First-principles data

ordered In$_{0.5}$Al$_{0.5}$N (I$\bar{4}$2d, no. 122), neutral vacant aluminum site, 32-atom cell, chemical potentials of the pure elements / DFT (PBEsol) / formation energy E$_{f}$ 9.64 eV
HfZrTi$_{2}$Si$_{8}$ (Amm2, no. 38), neutral vacant silicon site (site 6 of 6), 36-atom cell, chemical potentials of the pure elements / PET-MAD-S 1.6 (machine-learned potential) / formation energy E$_{f}$ 1.58 eV
wurtzite AlN (P63mc), neutral N interstitial, 48-atom cell, Al-rich / MACE-MPA-0 (machine-learned potential) / formation energy E$_{f}$ 6.72 eV
RbMgBO$_{3}$ (P6$_{3}$/mmc, no. 194), neutral vacant magnesium site, 36-atom cell, chemical potentials of the pure elements / MACE-MPA-0 (machine-learned potential) / formation energy E$_{f}$ 4.29 eV
WGe2SiO8 (Immm), neutral W-on-Ge antisite, 24-atom cell, from the pure elements / DFT (PBEsol) (remark: doubtful: it includes the strain energy of another functional's geometry) / formation energy E$_{f}$ -0.03 eV
Ga$_{3}$PO$_{7}$ (R3m, no. 160), neutral oxygen self-interstitial, 33-atom cell, chemical potentials of the pure elements / DFT (PBEsol) / formation energy E$_{f}$ 2.09 eV
ScSi$_{2}$TaO$_{8}$ (I$\bar{4}$m2, no. 119), neutral vacant oxygen site (site 2 of 2), 36-atom cell, chemical potentials of the pure elements / MACE-MPA-0 (machine-learned potential) / formation energy E$_{f}$ 5.15 eV
NbW2MoSe8 (Pmm2), neutral W vacancy (site 2 of 2), 24-atom cell, from the pure elements / PET-OMat-S (machine-learned potential) (remark: doubtful: it includes the strain energy of another functional's geometry) / formation energy E$_{f}$ 4.39 eV
Sc$_{2}$InGaO$_{6}$ (R3, no. 146), neutral vacant scandium site (site 2 of 2), 40-atom cell, chemical potentials of the pure elements / MACE-MPA-0 (machine-learned potential) / formation energy E$_{f}$ 12.39 eV
InSbTe$_{3}$ (R3m, no. 160), neutral antimony self-interstitial, 35-atom cell, chemical potentials of the pure elements / optB88-vdW (remark: doubtful: it includes the strain energy of another functional's geometry) / formation energy E$_{f}$ 2.82 eV
Ge3C (P3m1), neutral C-on-Ge antisite (next to 3 C), 36-atom cell, C-rich / PET-OMAD-S (machine-learned potential) / formation energy E$_{f}$ 4.85 eV
α-GeTe (R3m, no. 160), neutral vacant germanium site, Ge-rich environment, 32 atoms per supercell / DFT (LDA) (remark: doubtful: it includes the strain energy of another functional's geometry) / formation energy E$_{f}$ 0.90 eV
ordered Ge$_{2.5}$Si$_{0.5}$N$_{4}$ (I$\bar{4}$, no. 82), neutral silicon self-interstitial, 28-atom cell, chemical potentials of the pure elements / DFT (PBE) / formation energy E$_{f}$ 5.72 eV
dhcp Al, neutral aluminum vacancy (site 2 of 2), 36-atom cell, chemical potentials of the pure elements / LAK (remark: doubtful: it includes the strain energy of another functional's geometry) / formation energy E$_{f}$ 0.93 eV
Zr$_{6}$AlSn (Pm$\bar{3}$, no. 200), neutral vacant zirconium site, 32-atom cell, chemical potentials of the pure elements / PET-MAD-S 1.6 (machine-learned potential) / formation energy E$_{f}$ 2.15 eV
SnPb2Si3Ge6 (P31m), neutral Pb-on-Si antisite (next to 3 Ge and 1 Pb), 36-atom cell, from the pure elements / r²SCAN+rVV10 (remark: doubtful: it includes the strain energy of another functional's geometry) / formation energy E$_{f}$ 0.01 eV
NbWSe2S2 (P3m1), neutral W vacancy, 24-atom cell, from the pure elements / PBE+D3(BJ) / formation energy E$_{f}$ 5.19 eV
Sb$_{2}$SeTe$_{2}$ (P1, no. 1), neutral selenium self-interstitial, 30-atom cell, chemical potentials of the pure elements / DFT (r2SCAN) (remark: doubtful: it includes the strain energy of another functional's geometry) / formation energy E$_{f}$ 0.79 eV
Li$_{2}$CdGeO$_{4}$ (C222$_{1}$, no. 20), neutral vacant cadmium site, 32-atom cell, chemical potentials of the pure elements / MACE-MPA-0 (machine-learned potential) / formation energy E$_{f}$ 4.57 eV
In$_{2}$AlGaO$_{6}$ (P$\bar{6}$m2, no. 187), neutral vacant oxygen site (next to 3 Ga), 30-atom cell, chemical potentials of the pure elements / DFT (PBEsol) / formation energy E$_{f}$ 4.38 eV
RuAl (R$\bar{3}$m, no. 166), neutral vacant ruthenium site, 32-atom supercell at -1.5% equibiaxial strain parallel to (111), Ru-rich growth conditions / DFT (PBE) (remark: doubtful: it includes the strain energy of another functional's geometry) / formation energy E$_{f}$ 1.39 eV
MoMn$_{2}$Si (Fm$\bar{3}$m, no. 225), neutral vacant silicon site, 32-atom cell, chemical potentials of the pure elements / rev-vdW-DF2 (remark: doubtful: it includes the strain energy of another functional's geometry) / formation energy E$_{f}$ 4.18 eV
GaAl$_{5}$Sb$_{6}$ (P3m1, no. 156), neutral aluminum self-interstitial, 48-atom cell, chemical potentials of the pure elements / DFT (LDA) (remark: doubtful) / formation energy E$_{f}$ 1.43 eV
ordered Hf$_{0.25}$Ti$_{0.75}$O$_{2}$ (Cmmm, no. 65), neutral vacant oxygen site (site 3 of 3), 24-atom cell, chemical potentials of the pure elements / SevenNet-0 (machine-learned potential) / formation energy E$_{f}$ 4.23 eV